Simulation summary

r²SCAN+rVV10 run on SiO2 (amorphous, surface OH: 4.1 nm⁻²), band of the Si-I stretch of I bonded to Si (mixed with the skeletal bend at SiH2 bonded to I and O; one mode per cell) at the reacting site after the step O-H* + SiH2I2 → O-SiH2I* + HI, 1.5 nm² per periodic cell (remark: such values missed their lab check in r2SCAN+rVV10; one small patch, and a learned potential made the glass; the product may have lower forms; less sure, as it couples to atoms that were held) finished: harmonic wavenumber = 361 cm-1, harmonic wavenumber with D in place of H = 349 cm-1
r²SCAN run on diamond cubic Si (space group Fd-3m), B on Si's site next to interstitial O, charge -1, C1 but nearly Cs symmetry, local vibrational mode: the 3rd highest of 5 finished: harmonic wavenumber = 652 cm-1, harmonic wavenumber (64-site cell, one k-point) = 643 cm-1, harmonic wavenumber (¹⁰B in place of ¹¹B at the defect's B) = 676 cm-1